DFT results

A surface O atom (bonded to 3 Hf, and to Ta of the adsorbate; 0.3 Å below the adsorbate-free surface's top heavy atom) beside the adsorbed product of the step Ta(NMe2)5 → Ta(NMe2)4* + NMe2* on bare (-111) surface of monoclinic HfO2 (coverage 0.76 per nm²) was studied in r2SCAN+rVV10 (remark: the product may have lower forms), where its distance from O to its nearest bonded Hf neighbour equals 2.25 Å, its longest O-Hf bond distance equals 2.40 Å and its O–Ta bond length to the adsorbate equals 2.17 Å.